[rVV10] In7GaSe5S3 (P3m1): elastic constant C44 = 7.97 GPa, Poisson's ratio (Hill average) = 0.297